DFT results

Within DFT-PBEsol, monoclinic BaZr₂O₅ in C2/m, monoclinic is found to have an orientationally averaged effective hole mass (harmonic average) of 3.443 m0.

cubic Ca₂TiSnO₆ in Fm3̄m, cubic was studied in GW (G0W0 from PBE), where its theoretical lowest direct bandgap equals 5.221 eV.